Computed values

| Formula | System | Functional | Remark | Result |
|---|---|---|---|---|
| bare ruthenium(0001) | Co(CO)3(NO) adsorbed on a full inhibitor layer of (dimethylamino)trimethylsilane (bound by SiMe3(NMe2) → SiC5H14N* + ½ H2; 1.9 per nm²), 1.57 nm² cell | transition-state theory on optB88-vdW//r²SCAN+rVV10 | not checked against measurements; it binds more strongly between the inhibitors; with estimated vibrations | log10 of the molecular desorption rate constant in s⁻¹ at 150 °C 12.2 |
| Cl-terminated Si(100)-(2×1), one Cl per surface dimer atom | (cyclopentadienyl)tris(dimethylamido)hafnium adsorbed, 1.18 nm² cell | transition-state theory on optB88-vdW//r²SCAN+rVV10 | not checked against measurements; an electron probably moves on adsorption | log10 of the molecular desorption rate constant in s⁻¹ at 150 °C 10.3; log10 of the molecular desorption rate constant in s⁻¹ at 250 °C 11.9; log10 of the molecular desorption rate constant in s⁻¹ at 350 °C 13.0 |
| low-cristobalite SiO$_2$(101) carrying 4.9 single (non-geminal) silanols per nm² | tricarbonyl(trimethylenemethane)ruthenium adsorbed on a full inhibitor layer of (dimethylamino)trimethylsilane (bound by SiMe3(NMe2) + H* → SiC3H9* + C2H7N; 2.5 per nm²), 1.63 nm² cell | transition-state theory on HSE06-D3(BJ)//r²SCAN+rVV10 | not checked against measurements; with estimated vibrations | log10 of the molecular desorption rate constant in s⁻¹ at 150 °C 12.8 |
| bare TiN(100) slab | (ethylcyclopentadienyl)(pyrrolyl)ruthenium adsorbed on a full inhibitor layer of bis(dimethylamino)dimethylsilane (bound by SiMe2(NMe2)2 → SiC4H12N* + C2H6N*; 1.1 per nm²), 1.78 nm² cell | transition-state theory on rev-vdW-DF2//r²SCAN+rVV10 | not checked against measurements; its electronic state is in doubt; with estimated vibrations | log10 of the molecular desorption rate constant in s⁻¹ at 150 °C 12.9 |
| surface-hydroxylated ($\bar{1}$11)-oriented monoclinic HfO$_2$ carrying 2.3 terminally bound and 2.3 bridged OH per nm² | tetrakis(dimethylamido)hafnium adsorbed on a full inhibitor layer of (dimethylamino)trimethylsilane (bound by SiMe3(NMe2) + H* → SiC3H9* + C2H7N; 3.1 per nm²), 1.31 nm² cell | transition-state theory on optB88-vdW//r²SCAN+rVV10 | not checked against measurements; with estimated vibrations | log10 of the molecular desorption rate constant in s⁻¹ at 150 °C 9.7; log10 of the molecular desorption rate constant in s⁻¹ at 250 °C 11.5; log10 of the molecular desorption rate constant in s⁻¹ at 350 °C 12.7 |
| β-Si3N4(0001) with 6.0 OH and 6.0 NH per nm², carrying the product of O-H* + Mo(PhEt)2 → O-Mo(PhEt)(PhEt·H)* | H2 adsorbed, 1.50 nm² cell | transition-state theory on rev-vdW-DF2//r²SCAN+rVV10 | not checked against measurements; the reference surface relaxed to a lower form; the slab has a lower form | log10 of the molecular desorption rate constant in s⁻¹ at 150 °C 12.9; log10 of the molecular desorption rate constant in s⁻¹ at 250 °C 12.9; log10 of the molecular desorption rate constant in s⁻¹ at 350 °C 12.9; log10 of the molecular desorption rate constant in s⁻¹ at 450 °C 12.8 |
| Si$_{0.5}$Ge$_{0.5}$(100) with OH on each dimer's Si and H on its Ge, on alternate sides of the row | bis(ethylcyclopentadienyl)ruthenium adsorbed on a full inhibitor layer of (dimethylamino)trimethylsilane (bound by SiMe3(NMe2) + H* → SiC3H9* + C2H7N; 3.3 per nm²), 1.22 nm² cell | transition-state theory on HSE06-D3(BJ)//r²SCAN+rVV10 | not checked against measurements; one random arrangement of the alloy; with estimated vibrations | log10 of the molecular desorption rate constant in s⁻¹ at 150 °C 12.7 |
| bare W(110) | bis(ethylbenzene)molybdenum adsorbed on a full inhibitor layer of butanethiol (bound by BuSH → C4H9S* + ½ H2; 6.1 per nm²), less one molecule per cell,, 1.48 nm² cell | transition-state theory on optB88-vdW//r²SCAN+rVV10 | not checked against measurements; a structure isn't fully relaxed; the reference layer relaxed to a lower form; with estimated vibrations | log10 of the molecular desorption rate constant in s⁻¹ at 150 °C 10.1; log10 of the molecular desorption rate constant in s⁻¹ at 250 °C 11.7; log10 of the molecular desorption rate constant in s⁻¹ at 350 °C 12.8 |
| bare copper(111) | HfCl4 adsorbed on a full inhibitor layer of pinacolborane (bound by HBpin → BC6H12O2* + ½ H2; 2.7 per nm²), 1.48 nm² cell | transition-state theory on optB88-vdW//r²SCAN+rVV10 | not checked against measurements; with estimated vibrations | log10 of the molecular desorption rate constant in s⁻¹ at 150 °C 12.4 |